compound & space group & case & theory & average nearest-neighbor distance ⟨d_NN⟩ [Å] & Ti-site bond length averaged over the 6 nearest neighbours [Å] \\
\hline
Ti2NbCN2 & Imm2 & on the lattice of Zr2NbCN2 & GGA-PBEsol & 2.213 & 2.257 \\